DFT results

crystal	symmetry	system	theory	remark	result
In6GaNAs6	Cm	neutral In vacancy defect (Vac_In) (site 5 of 6), 42-atom host supercell	r2SCAN+D4	doubtful	total spin moment ms of the cell 0.358 μB; maximum local spin moment 0.080 μB
brownmillerite-type dicalcium aluminate	-	Pd on the Ca site (Pd_Ca), 1 out of 8	LDA	-	total spin moment ms of the cell 2 μB; maximum local spin moment 1.119 μB
CaAgF4	C2/c	neutral Ag vacancy defect (Vac_Ag), 24-atom host supercell	r2SCAN	-	total spin moment ms of the cell 1.001 μB; maximum local spin moment 0.295 μB
YSc2InN4	Imma	Hg on the In site (Hg_In), 1 out of 4	BLYP	-	total spin moment ms of the cell 1 μB; maximum local spin moment 0.142 μB
ZrSn4S10	-	P substituting for S (site 2 of 5) in a sheet, 1 in 20	optB86b-vdW	-	total spin moment ms of the cell 1 μB; maximum local spin moment 0.298 μB
disilicon dinitride oxide	Cmc21	Mo on the Si site (Mo_Si), 1 out of 24	vdW-DF2	-	total spin moment ms of the cell 2.004 μB; maximum local spin moment 1.518 μB
CoAlCl6	-	neutral Co vacancy in a sheet, 32-atom cell	r2SCAN+rVV10	-	total spin moment ms of the cell 3 μB; maximum local spin moment 0.247 μB
PtBr2I2	P-1	neutral I vacancy (site 1 of 2), 30-atom cell	r2SCAN+D3(BJ)	-	total spin moment ms of the cell 1 μB; maximum local spin moment 0.255 μB
RhCo2Ni3Al6	Amm2	Pd on the Co site (Pd_Co) (site 2 of 2), 1 out of 4	PBEsol	doubtful	total spin moment ms of the cell 0.838 μB
KNa2YI6	R3	neutral interstitial H (H_i), 30-atom host supercell	mBEEF	-	total spin moment ms of the cell 1 μB; maximum local spin moment 0.226 μB
monoclinic Ga2S3	Cc	Se substituting for Ga (site 2 of 2), 8.33% Se	PBEsol	-	total spin moment ms of the cell 1 μB; maximum local spin moment 0.196 μB
MnZnFe4O8	F-43m	Cd on the Fe site (Cd_Fe), 1 out of 8	r2SCAN+rVV10	-	total spin moment ms of the cell 44 μB; maximum local spin moment 4.184 μB
MgCdZnO3	P-4m2	N on the O site (N_O) (next to 2 Cd and 2 Zn), 1 out of 24	r2SCAN+rVV10	-	total spin moment ms of the cell 1 μB; maximum local spin moment 0.582 μB
pyrochlore calcium pyroniobate	-	Ag on the Ca site (Ag_Ca), 1 out of 8	r2SCAN	-	total spin moment ms of the cell 1 μB; maximum local spin moment 0.400 μB
CdAl4P4Se	R3m	Sb substituting for Se, 1 in 4	vdW-DF2	doubtful: the moment doesn't fit the electron count, so bands are partly filled on this k-mesh	total spin moment ms of the cell 0.557 μB; maximum local spin moment 0.128 μB
manganese monoboride	I41/amd	-	r2SCAN	-	total spin moment ms of the cell 35.13 μB; maximum local spin moment 2.337 μB
aluminate sodalite Cd4Al6O12Te	-	Pb on the Al site (Pb_Al), 1 out of 12	LDA	doubtful: the moment doesn't fit the electron count, so bands are partly filled on this k-mesh	total spin moment ms of the cell 0.749 μB; maximum local spin moment 0.137 μB
BaZnCr2O8	R-3	neutral O vacancy (2-fold site), 36-atom cell	PBEsol	-	total spin moment ms of the cell 2 μB; maximum local spin moment 0.847 μB
nickel oxide	R-3m	S on the O site (S_O), 1 out of 14	r2SCAN	-	total spin moment ms of the cell 0.000 μB; maximum local spin moment 1.561 μB
β-tellurium trioxide	-	Li on the Te site (Li_Te), 1 out of 8	vdW-DF2	-	total spin moment ms of the cell 5 μB; maximum local spin moment 0.541 μB
Ag2CrGaO4	C2/m	neutral O vacancy defect (Vac_O) (next to 1 Ag and 3 Ga), 32-atom host supercell	GAM	-	total spin moment ms of the cell 0.001 μB; maximum local spin moment 2.924 μB
Ga2MnWO8	Cmmm	neutral O vacancy defect (Vac_O) (next to 2 Ga and 1 W), 24-atom host supercell	N12	-	total spin moment ms of the cell 6 μB; maximum local spin moment 2.800 μB
AgNi2GaF8	Cmmm	neutral F vacancy defect (Vac_F) (2-fold site), 24-atom host supercell	PBEsol	-	total spin moment ms of the cell 7 μB; maximum local spin moment 1.671 μB
TiN3Cl3	P-1	neutral Cl vacancy defect (Vac_Cl) (site 2 of 3), 28-atom host supercell	rVV10	-	total spin moment ms of the cell 1 μB; maximum local spin moment 0.437 μB
tetragonal BaO2	I4/mmm	Si substituting for O, 1 in 16	PBEsol	-	total spin moment ms of the cell 2 μB; maximum local spin moment 0.182 μB
Ti4SnTe8	I-4m2	neutral antisite Ti on the Te sublattice (Ti_Te) (3-fold site), 26-atom host supercell	HSE03	-	total spin moment ms of the cell 10.25 μB; maximum local spin moment 1.754 μB
Cs2UBr6	Fm-3m	Ta substituting for U, 1 in 4	Hartree-Fock	-	total spin moment ms of the cell 7 μB; maximum local spin moment 2.029 μB
ScInAlN3	P2/m	neutral In vacancy defect (Vac_In) (site 2 of 2), 48-atom host supercell	PBEsol	doubtful: the moment doesn't fit the electron count, so bands are partly filled on this k-mesh	total spin moment ms of the cell 0.579 μB; maximum local spin moment 0.052 μB
Sr2SiCN4	C2/m	Ga substituting for Si, 1 in 4	PBEsol+D3	-	total spin moment ms of the cell 1 μB; maximum local spin moment 0.337 μB
Mg2ZnWO6	R3	Au on the Mg site (Au_Mg) (site 2 of 2), 1 out of 8	AM05+U	-	total spin moment ms of the cell 0.999 μB; maximum local spin moment 0.469 μB
In5AlP4Sb2	Pmm2	neutral Sb-on-In antisite (next to 2 P and 2 Sb), 24-atom cell	PBEsol	-	total spin moment ms of the cell 0.097 μB; maximum local spin moment 0.020 μB
MoInF6	R-3	W on the Mo site (W_Mo), 1 out of 4	vdW-DF-C09	-	total spin moment ms of the cell 6 μB; maximum local spin moment 2.384 μB